Computed values

crystal; system; method; Wiberg bond index of the Sn–O bond to the leaving group; q_IAO(central Sn) [e]; q_IAO(leaving O) [e]; new-bond Sn–N Wiberg index
Sn-O scission intermediate (SnO2 model cluster: Sn(OH)3-OSn(OH)3, etchant: NH3, solvent: water); "3 further explicit waters, etchant at 1 mol/L, a path on which the metal first binds the new group; at this point: with the bond whole and a new group other than water on the metal"; ωB97M-V/SMD//B3LYP-D4; 0.37; 1.94; -0.86; 0.39